First-principles data

- diamond cubic Si (space group Fd-3m), Au on Si's site next to Se on Si's site, charge +2, spin 1/2, about Cs symmetry, nucleus: Se with 3 Si at 2.43 Å and 1 Au at 2.71 Å, part of the defect, 4.18 Å from the atom with the most spin: HSE06 (remark: the isotropic part lacks core polarization; in a test radical the isotropic part was over 25% off the all-electron value) selenium-77 isotropic hfcc -16.7 MHz, anisotropic ⁷⁷Se hyperfine coupling constant b (A∥ = a + 2b) 3.19 MHz
- single interstitial Cr atom in a-InGaZnO4, net charge +4, Fermi energy at midgap, cell average over ground-state sites: PBEsol on r²SCAN geometries (remark: not checked against measurements; a learned potential made the glass; an electronic state is unsure) solution energy relative to bulk Cr -3.54 eV, solution energy relative to a free Cr atom -8.29 eV
- the gas-phase ion-pair formation e⁻ + MoO2(NH2)(iPr-amd) → MoO2(NH2)⁻ + iPr-amd⁺ (rearranged) + e⁻, iPr-amd: N,N'-diisopropylacetamidinato: B2GP-PLYP-D3(BJ)//ωB97X-D3(BJ) (remark: not checked against measurements) 0 K thermochemical threshold energy 8.04 eV
- aqueous reaction of water with the CdS model cluster Cd(OH)(H2O)2-SH that breaks the Cd–S bond, hydrolytic cleavage in neat water with 3 additional explicit waters: ωB97M-V/C-PCM//B3LYP-D4 (remark: this method missed its lab check; the metal has fewer neighbors than in many solids, so may react far more easily than its film; the metal may hold too few waters; ωB97M-V's barriers on metals are below measured ones) Gibbs free energy of activation ΔG‡ at 25 °C for the greatest climb from the reactants or any previously reached minimum 66.6 kJ mol⁻¹, log10 of the Eyring rate constant per bond (s⁻¹) in pure water at 25 °C 1.1
- Si at the coincidence interface of Rh(111) with Ti(0001), one solute atom per 1.00 nm², matched at 16:13 surface cells, rotated by 13.9°, Ti strained by 1.6% and 1.6%: r²SCAN (remark: this method missed its lab check; an idealized interface, with no sites tried inside the Ti; a lower structure may exist; the conductor would break within itself first) ΔW_sep per solute atom (Rice-Wang), solute on the Ti fracture surface, negative for embrittlement 1.14 eV, work of separation with solute minus that without, per area (solute on the Ti side of the fracture) 0.18 J m-2
- HfO2 with an interfacial layer of SiO2 on Si0.75Ge0.25(001) strained to match silicon, Si dangling bond (backed by two Ge and one O) with Al in place of the Si (charge 0; 0.7 Å into the Si0.75Ge0.25 from the Si0.75Ge0.25/SiO2 interface at the channel's lower face; nearest its centre are Al at 0.0 Å, O at 1.7 Å and Ge at 2.4 Å) in a stack: PBEsol on HSE06 geometries (remark: atoms' shifts narrowly missed their lab check; one small model of the interface; the alloy is an ordered stand-in) defect-induced initial-state Ge 2p CLS of a single atom at 4.0 Å from the centre of the defect -0.01 eV, defect-induced Si 2p core-level binding energy shift (initial-state approximation, mean of 2 atoms at 4.0 Å from the defect centre) -0.03 eV, defect-induced Si 2p XPS binding energy shift in the initial-state approximation for the one atom of the lower-valued of 2 types located 4.1 Å from the center of the defect -0.04 eV, change in Si 2p binding energy on introducing the defect (initial-state model, single atom, higher in value of 2 kinds of site 4.1 Å from the defect centre) 0.02 eV, defect-induced initial-state Si 2p CLS of a single atom at 4.2 Å from the centre of the defect -0.04 eV, defect-induced initial-state O 1s CLS of a single atom at 4.2 Å from the centre of the defect -0.05 eV
- amorphous In-Ga-Zn-O (In:Ga:Zn = 5:1:6), O atom (bonded to 3 In and 1 Zn at 2.19 to 2.27 Å), melt-quench model no. 7, without defects: HSE06 on r²SCAN geometries (remark: such values missed their lab check; a learned potential made the glass) ¹⁷O quadrupole coupling C_Q (eQV_zz/h) 3.16 MHz
- isolated slab with 6 metal-atom layers built from bulk ferroelectric Pca21 ZrO2 in the (111) orientation, P ∥ c, 1 OH⁻ (positive face) and 1 H⁺ (negative face) per 46 Å² cell, with 2 Y in place of Zr and 1 missing O, dopants in the −P face's outermost cation layer: r²SCAN+rVV10 (remark: not checked against measurements; includes a lasting rearrangement of the host) ECN_av(Y) 5.9, average Y bond length 2.282 angstrom, ⟨q_Bader⟩ of Y 2.25 e, Y–Y nearest-neighbour separation 3.59 angstrom, shortest Y–vacancy distance d(Y–V_O) 2.05 angstrom, average change in bond vectors far from the dopants 0.00 angstrom
- hexagonal boron nitride, C–C complex (C_{B}–C_{B}), at the measured lattice, charge +1, spin 1/2, about C2v symmetry, nucleus: B with 3 N at 1.44 to 1.47 Å, 2.5 Å from the atom with the most spin, mean of 2 alike: PBEsol on HSE06 geometries ¹¹B isotropic HFCC 1.09 MHz, dipolar hyperfine coupling T of ¹¹B (A∥ = a_iso + 2T) 1.56 MHz, ¹¹B quadrupolar coupling constant CQ 3.20 MHz, atomic spin population (Voronoi partitioning) 0.026 electrons
- ferroelectric orthorhombic (Pca2_1) ZrO2 with 1.56% uncompensated oxygen vacancies (per O site), in-plane lattice fixed to that of the (001)-oriented polar phase under 0% biaxial strain, own lowest-energy orientation, Zr32O63 supercell: r²SCAN+rVV10 effective coordination number of zirconium 6.6, average bond length of Zr 2.145 angstrom, effective coordination number of oxygen 3.4, average bond length of O 2.144 angstrom
- tungstenite (tungsten disulfide) (space group P63/mmc), vacancy–C complex (V_{W}–C_{S}), 2H polytype, at the measured lattice, charge -2, C1 symmetry, local vibrational mode: the 2nd highest of 4: RPBE harm. freq. 731 cm⁻¹
- the aqueous conversion of [Mg(NO3)(OH)(H2O)4] (octahedral, singlet, ligand bound by 1 O) to [Mg(NO3)(OH)(H2O)3] (trigonal bipyramidal, singlet, ligand bound by 1 O), balanced by liquid water; ligand, in any protonation state: nitrate: r²SCAN-D4/SMD//B3LYP-D4 with no outer waters (remark: not checked against measurements) standard free energy change ΔG° at 25 °C 12.2 kJ mol⁻¹